Sr3BeO4 (space group R-3c) | DFT-HSE06 | computed minimum direct band gap 4.84 eV | computed E$_{gap}$ with SO coupling 4.82 eV
CuCdGaS3 (space group I-42d) | DFT-HSE06 | computed minimum direct band gap 1.85 eV
sodium mercury cadmium telluride Na$_2$HgCd$_2$Te$_4$ (space group C2/c, no. 15) | DFT-r2SCAN | computed minimum direct band gap 1.84 eV
OS2SeSi2 (space group P-4n2) | DFT-HSE06 | computed minimum direct band gap 3.50 eV | computed E$_{gap}$ with SO coupling 3.42 eV
cristobalite-type boron arsenate | DFT-HSE06 | computed minimum direct band gap 7.30 eV
Sr$_2$OSe (space group Pmmn, no. 59) | DFT-HSE06 | computed minimum direct band gap 3.21 eV | computed E$_{gap}$ with SO coupling 3.16 eV
barium silver niobium oxide Ba$_2$AgNb$_3$O$_{10}$ (space group I$\bar{4}$m2, no. 119) | DFT-HSE06 | computed minimum direct band gap 2.42 eV | computed E$_{gap}$ with SO coupling 2.29 eV
Cu$_2$Zn$_3$SiS$_6$ (space group C2, no. 5) | DFT-HSE06 | computed minimum direct band gap 2.60 eV | theoretical density 3.98 g/cm3 | decomposition energy (negative if stable) 28 meV atom⁻¹